First-principles data

1. InAs/AlGaSb (Al content 75%) heterojunction, (001) orientation, at the in-plane lattice constant of In0.75Al0.25As: HSE06 + spin-orbit coupling electron barrier from InAs into Al0.75Ga0.25Sb 1.20 eV, hole barrier from InAs into Al0.75Ga0.25Sb -0.375 eV, theoretical Eg(InAs) 0.316 eV, theoretical Eg(Al0.75Ga0.25Sb) 1.14 eV
2. InAlAs (In content 75%)/AlAsSb (Sb content 81.25%) heterojunction, (001) orientation, at the in-plane lattice constant of In0.75Al0.25As: HSE06 + spin-orbit coupling electron barrier from In0.75Al0.25As into AlAs0.1875Sb0.8125 0.855 eV, hole barrier from In0.75Al0.25As into AlAs0.1875Sb0.8125 -0.342 eV, theoretical Eg(In0.75Al0.25As) 0.851 eV, theoretical Eg(AlAs0.1875Sb0.8125) 1.36 eV
3. AlGaN (Al content 18.75%)/InGaN (In content 12.5%) heterojunction, (0001) orientation, at the in-plane lattice constant of Al0.1875Ga0.8125N: HSE06 + spin-orbit coupling electron barrier from Al0.1875Ga0.8125N into In0.125Ga0.875N -0.576 eV, theoretical Eg(Al0.1875Ga0.8125N) 3.60 eV, theoretical Eg(In0.125Ga0.875N) 2.73 eV
4. In0.25Ga0.75N/Al0.5625Ga0.4375N on GaN(10−10): HSE06 + spin-orbit coupling electron barrier from In0.25Ga0.75N into Al0.5625Ga0.4375N 1.14 eV, theoretical Eg(In0.25Ga0.75N) 2.43 eV, theoretical Eg(Al0.5625Ga0.4375N) 4.12 eV
5. GaN/InGaN (In content 31.25%) heterojunction, (0001) orientation, at the in-plane lattice constant of In0.0625Ga0.9375N: HSE06 + spin-orbit coupling electron barrier from GaN into In0.3125Ga0.6875N -0.797 eV, theoretical Eg(GaN) 3.15 eV
6. In0.25Al0.75As0.4375Sb0.5625/In0.0625Al0.625Ga0.3125As0.1875Sb0.8125 on In0.0625Al0.625Ga0.3125As0.1875Sb0.8125(001): HSE06 + spin-orbit coupling electron barrier from In0.25Al0.75As0.4375Sb0.5625 into In0.0625Al0.625Ga0.3125As0.1875Sb0.8125 0.145 eV, hole barrier from In0.25Al0.75As0.4375Sb0.5625 into In0.0625Al0.625Ga0.3125As0.1875Sb0.8125 -0.197 eV, theoretical Eg(In0.25Al0.75As0.4375Sb0.5625) 1.42 eV, theoretical Eg(In0.0625Al0.625Ga0.3125As0.1875Sb0.8125) 1.37 eV
7. InAs/In0.1875Al0.5625Ga0.25As0.4375Sb0.5625 heterojunction, (001) orientation, at the in-plane lattice constant of InP: HSE06 + spin-orbit coupling electron barrier from InAs into In0.1875Al0.5625Ga0.25As0.4375Sb0.5625 1.14 eV, hole barrier from InAs into In0.1875Al0.5625Ga0.25As0.4375Sb0.5625 -0.154 eV, theoretical Eg(InAs) 0.319 eV, theoretical Eg(In0.1875Al0.5625Ga0.25As0.4375Sb0.5625) 1.30 eV
8. β-Ga2O3/β-Al0.5In0.25Ga1.25O3 heterojunction, (010) orientation, at the in-plane lattice constant of β-Al0.5In0.25Ga1.25O3: a dielectric-dependent hybrid + spin-orbit coupling electron barrier from β-Ga2O3 into β-Al0.5In0.25Ga1.25O3 0.234 eV, theoretical Eg(β-Ga2O3) 4.99 eV, theoretical Eg(β-Al0.5In0.25Ga1.25O3) 5.13 eV